Simulation summary

According to r2SCAN+D3(BJ), a Bi atom occupying a Ti lattice site (BiTi) (site 2 of 2) in La$_4$Ti$_3$O$_{12}$ (space group R-3) (1 in 6) has a cell spin magnetic moment of 1 μB and a largest local magnetic moment (spin contribution) of 0.186 μB.

According to r2SCAN, a Mn atom occupying a Sn lattice site (MnSn) in α-PbO2-type SnO$_2$ (12.5% Mn) has a cell spin magnetic moment of 3 μB and a largest local magnetic moment (spin contribution) of 2.673 μB.

According to optPBE-vdW, a neutral missing Ti atom (VTi) (site 1 of 2) in ordered Zr$_{0.25}$Ti$_{0.75}$O$_2$ (space group P-4m2) (48-atom cell) has a cell spin magnetic moment of 3.998 μB and a largest local magnetic moment (spin contribution) of 0.640 μB.

At the PBEsol+SOC level, a Sn atom occupying a Se lattice site (SnSe) in wurtzite MgSe (space group P6$_3$mc) (1 in 24) shows a cell spin magnetic moment of 1.95 μB, a largest local magnetic moment (spin contribution) of 0.541 μB and a maximum absolute m$_{orb}$ over all atomic sites of 0.246 μB.

At the MVS level, Sb substituting for Se in Hg4SeTe3 (space group P-4m2) (1 in 4) (remark: doubtful) shows a cell spin magnetic moment of 0.285 μB and a largest local magnetic moment (spin contribution) of 0.051 μB.

According to r2SCAN-L, neutral antisite Ca on the Ba sublattice (CaBa) (site 1 of 2) in Ba$_3$CaFe$_2$O$_9$ (space group P-3m1) (30-atom cell) has a cell spin magnetic moment of 0.000 μB and a largest local magnetic moment (spin contribution) of 2.243 μB.

According to PBEsol, a Si atom occupying an Al lattice site (SiAl) in Cs$_2$LiAlCl$_6$ (space group Fm-3m) (1 in 4) has a cell spin magnetic moment of 1 μB and a largest local magnetic moment (spin contribution) of 0.289 μB.

According to HSE06, a Sr atom occupying an In lattice site (SrIn) in thortveitite-type In$_2$Ge$_2$O$_7$ (space group C2/m) (1 in 6) has a cell spin magnetic moment of 1 μB.